Simulation summary

rev-vdW-DF2 gives a neutral As-on-Pt antisite defect (As(Pt)) in AsPtY [P6₃/mmc] (36-atom cell, μ_i = μ_i(pure element)) (remark: doubtful: it includes the strain energy of another functional's geometry) a formation energy of 2.2 eV.